Computed values

Ba2ZnSbAs [P21/m, monoclinic]
functional: r2SCAN+rVV10
phonon cutoff frequency: 267 cm⁻¹
ωLO,max at Γ: 267 cm⁻¹
average phonon frequency: 105 cm⁻¹
equivalent Debye temperature for the first phonon frequency moment: 201 K
max. phononic bandgap width: 69 cm⁻¹
zero-point vibrational energy: 19.5 meV/atom

HfGeO4 [I41/amd, tetragonal]
functional: DFT (r2SCAN)
Fröhlich polaron constant α of conduction electrons: 1.75
polaron binding energy E_pol (electron): 126 meV
polaron mass for electrons: 0.67 mₑ
hole polaron coupling constant (Froehlich alpha): 4.46
polaron binding energy Ep (holes): 334 meV
effective longitudinal optical phonon frequency: 70 meV

alpha-WO3 [P4/nmm, tetragonal]
functional: r2SCAN + spin-orbit coupling
remark: The undoped crystal's own electrons and holes change the coefficient by 10 μV/K or more up to 10¹⁸ per cm³ at 600 K and up to 10¹⁹ at 900 K, and the second set's often at heavier doping and lower temperature too. Those values, of which some even have their sign reversed, hang on the gap, and on giving electrons and holes the same relaxation time. r2SCAN usually makes a gap too narrow. HSE06 gives these bands a gap of 1.70 eV
Seebeck tensor component Saa at 600 K without doping: -562 μV K⁻¹
Seebeck tensor component Saa at 900 K without doping: -386 μV K⁻¹
intrinsic Scc(600 K): -595 μV K⁻¹
intrinsic Scc(900 K): 674 μV K⁻¹

half-Heusler ZrIrAs [F-43m, cubic]
functional: DFT (r2SCAN)
average volume per atom: 19.1 Å³/atom

SrLa2Ag3 [P4/mmm, tetragonal]
functional: DFT (r2SCAN)
ħω_ph at 50% of cumulative ρ(77 K): 6.3 meV

Y5Ru2O12 [C2/m, monoclinic], T/K = 600
functional: DFT (r2SCAN)
cubic anharmonicity of the forces at classical thermal amplitudes as a percentage of the harmonic term: 20
percent of heat-carrying phonon scattering due to four-phonon processes: 6
wave-like tunneling share of κL in percent: 13

Mo2SeS3 [P-6m2, hexagonal]
functional: r2SCAN and r2SCAN+rVV10
remark: signs depend on the cell's orientation
electro-optic coefficient r22: -0.06 pm/V

CsK2Yb(PO4)2 [P-3m1]
functional: DFT (r2SCAN)
root-mean-square displacement of Cs along one axis at 0 K: 0.046 Å
root-mean-square displacement of K along one axis at 0 K: 0.062 Å
root-mean-square displacement of Yb along one axis at 0 K: 0.031 Å
root-mean-square displacement of P along one axis at 0 K: 0.040 Å
root-mean-square displacement of O along one axis at 0 K: 0.067 Å

Sr2MnSn2O8 [C2/m], at 600 K
functional: r2SCAN+U
phonon frequency at 50% of cumulative κ_lat (grain size 100 nm): 71 cm⁻¹
phonon frequency at 90% of cumulative κ_lat (grain size 100 nm): 181 cm⁻¹

InGa2AlS6 [C2/c, monoclinic], mobile holes (h⁺)
functional: HSE06 + spin-orbit coupling
(S²σ/τ)_max at T = 300 K: 23 ×10¹⁰ W/(m K² s)
(S²σ/τ)_max at T = 600 K: 31 ×10¹⁰ W/(m K² s)
(S²σ/τ)_max at T = 900 K: 33 ×10¹⁰ W/(m K² s)

Y2MnSe4 [Fd-3m, cubic], T/K = 300
functional: r2SCAN+rVV10
median MFP of heat-carrying phonons: 93 nm
median speed of heat-carrying phonons: 2.0 km s⁻¹
median relaxation time τ of the heat carriers: 37 ps

AlAs3O9 [Cc, monoclinic]
functional: DFT (r2SCAN)
C44: 38.5 GPa
C55: 49.4 GPa
C66: 59.1 GPa
C15: -18.7 GPa
C25: -2.8 GPa
C35: 0.6 GPa

Zr2RuPtBi2 [I-42d, tetragonal]
functional: DFT (r2SCAN)
remark: without LO-TO splitting
top zone-centre optical mode: 204 cm⁻¹

Ba2MgS3 [Pnma, orthorhombic], conduction electrons
functional: r2SCAN + spin-orbit coupling
S at carrier concentration 1e+18 cm⁻³ and T = 900 K: -548 μV K⁻¹
S at carrier concentration 1e+19 cm⁻³ and T = 900 K: -352 μV K⁻¹
S at carrier concentration 1e+20 cm⁻³ and T = 900 K: -167 μV K⁻¹

ZnGa2SiAs4 [I-42m, tetragonal]
functional: DFT (r2SCAN)
maximum e33 over all directions: 0.18 C/m²
maximum longitudinal piezoelectric strain coefficient: 1.5 pC/N
largest shear piezoelectric strain coefficient: 3.2 pC/N
absolute value of the hydrostatic piezoelectric modulus dh: 0.0 pC/N
highest longitudinal piezoelectric coefficient g: 12.8 mV m/N
maximum k_t²: 0.2 %

LaMo3(BO3)4 [R32, rhombohedral], T/K = 600
functional: r2SCAN+U
50% quantile of the κL-weighted phonon frequency distribution: 76 cm⁻¹
90% quantile of the κL-weighted phonon frequency distribution: 215 cm⁻¹